Simulation summary

LaZrN₂ (R-3m, No. 166) / DFT-PBEsol (remark: without LO-TO splitting) / top zone-centre optical mode 536 cm^-1